DFT results

According to r2SCAN, intermetallic FePd15Bi4 in P4/mmm has an E_form of -0.20 eV atom⁻¹. According to r2SCAN+rVV10, Cs2TlInI4 (cesium thallium indium iodide) in P2/m has an E_form of -1.15 eV atom⁻¹. At the r2SCAN+rVV10 level, intermetallic Tb5CuBi3 in P-62m shows an E_form of -0.82 eV atom⁻¹. At the r2SCAN level, Co2NiSb6 (cobalt nickel antimonide) in P-31m shows an E_form of -0.06 eV atom⁻¹. At the r2SCAN level, intermetallic RbAu5 in P6/mmm shows an E_form of -0.21 eV atom⁻¹. At the r2SCAN level, Pd8Bi2As (palladium bismuth arsenide) in P4/mmm shows an E_form of -0.29 eV atom⁻¹. According to r2SCAN, Y2Rh5AgGe2 (yttrium rhodium silver germanide) in P4/mbm has an E_form of -0.70 eV atom⁻¹. According to r2SCAN+U+rVV10, NiHfCl6 in P-31c has an E_form of -1.69 eV atom⁻¹. At the r2SCAN level, Ca2Rh3PtGe4 in P-4m2 shows an E_form of -0.78 eV atom⁻¹. According to r2SCAN, Mg2Cu2Ge (magnesium copper germanide) in C2/c has an E_form of -0.14 eV atom⁻¹. According to r2SCAN, USiAsO in Pmmn has an E_form of -1.43 eV atom⁻¹. According to r2SCAN+rVV10, Pr5C2Br8 in P-1 has an E_form of -1.76 eV atom⁻¹. At the r2SCAN level, Ca2LaAlO (calcium lanthanum aluminum oxide) in P4/mmm shows an E_form of -1.45 eV atom⁻¹. At the r2SCAN+U+rVV10 level, MnUI6 (manganese uranium iodide) in P-31m shows an E_form of -0.97 eV atom⁻¹. At the r2SCAN+U level, CaFe2NpO6 (calcium iron neptunium oxide) in P1 shows an E_form of -2.55 eV atom⁻¹. According to r2SCAN, Sc2Rh3O8 (scandium rhodium oxide) in C2/m has an E_form of -1.98 eV atom⁻¹. At the r2SCAN+rVV10 level, C9H7IN2O in P-1 shows an E_form of -0.06 eV atom⁻¹. At the r2SCAN+rVV10 level, FrVTe2 (francium vanadium telluride) in C2/c shows an E_form of -0.79 eV atom⁻¹. At the r2SCAN+rVV10 level, La4RuSe2S in P2/m shows an E_form of -1.77 eV atom⁻¹. At the r2SCAN level, lead titanate (PbTiO3) in Imma shows an E_form of -2.52 eV atom⁻¹. In the lab, PbTiO3 (macedonite, P4mm) shows a formation enthalpy of -1198.7 kJ/mol (298.15 K). According to r2SCAN+rVV10, Rb2ThI4Cl2 in C2/m has an E_form of -1.88 eV atom⁻¹. According to r2SCAN, intermetallic BaCa2Al in P4mm has an E_form of -0.09 eV atom⁻¹. At the r2SCAN level, K2AgAuF6 (potassium silver gold fluoride) in I4/mmm shows an E_form of -1.94 eV atom⁻¹. According to r2SCAN, intermetallic YScCuIn in F-43m has an E_form of -0.36 eV atom⁻¹.